Calculated properties

Compound	Case	Theory	Remark	Mean cation Bader charge in cation layer 1 (counted from the surface, mean of both faces) [e]	Mean cation Bader charge in cation layer 2 (counted from the surface, mean of both faces) [e]	Mean cation Bader charge in cation layer 3 (counted from the surface, mean of both faces) [e]
isolated slab with 6 metal-atom layers built from bulk P21/c HfO₂ in the (010) orientation	biaxially strained by +3%, no adsorbates	r2SCAN+rVV10	not checked against measurements	2.62	2.65	2.66